NH4VO3 in Pbcm, orthorhombic
functional: r²SCAN+rVV10 shifted to the HSE06 gap
refractive index at long wavelengths: 1.89
electronic permittivity: 3.56
refractive index at 589 nm: 1.93
birefringence at long wavelengths: 0.143
birefringence at 589 nm: 0.148
Abbe number: 26
experiment: refractive index 1.828 (at 589 nm, least principal value)

Ca4PdCu3 in Pmm2
functional: DFT-r2SCAN
electrons per atom (filled shells, Pd 4d): 9.7
band centre from the Fermi level (filled shells, Pd 4d): -3.02 eV
electrons per atom (filled shells, Cu 3d): 9.9
band centre from the Fermi level (filled shells, Cu 3d): -2.98 eV

Mg-Al compound Mg5Al in P1, triclinic
functional: DFT-r2SCAN
absorption of a small sphere in water (400 to 700 nm): 4.5 μm²/μm³
absorption of a small sphere in water (700 to 1350 nm): 1.1 μm²/μm³

Ba-Ag-In compound BaAg3In2 in P6/mmm, hexagonal
functional: DFT-r2SCAN
states at the Fermi level: 0.57 per eV per atom